Task: estimate the PBEsol ΔSCF on r²SCAN+rVV10 geometries result for a surface Hf atom (bonded to 5 O and 2 F, and to O of the adsorbate; 1.4 Å below the adsorbate-free surface's top heavy atom) beside adsorbed atomic O on monoclinic HfO2(001) after fluorination, with 7.6 F atoms/nm² in bridge sites (coverage 0.95 per nm²) (remark: its lab check passed, but had no case like this; one of several forms of this termination; the surface is metastable, as it has a lower form; its calibration, in a metal, may not carry over; less sure for a transition metal in a compound).
Answer: Hf 4f7/2 binding energy (referenced to the vacuum level of the adsorbate-free surface, calibrated to one measured line) 22.57 eV

Q: What does HSE06-D3(BJ)//r²SCAN+rVV10 with a CCSD(T) cluster correction give for the reaction O-In(NMe2)2* + NH3 → O-In(NH2)(NMe2)* + HNMe2 (co-reactant's ligand exchange; following O-H* + In(NMe2)3 → O-In(NMe2)2* + HNMe2; the grafted In is bonded to one O and one OH of the surface) on α-cristobalite SiO2(101) with 4.9 single silanols per nm² (1.63 nm² cell) (remark: r2SCAN+rVV10 missed its lab check on barriers; a barrierless path may exist; a higher saddle may lie on the way; a lower path may exist; the saddle covers only a later part of the step; the starting surface has a lower form)?
A: The reaction barrier with respect to the adsorbed initial state is 0.42 eV and the ETS relative to the separated reactants is -0.42 eV.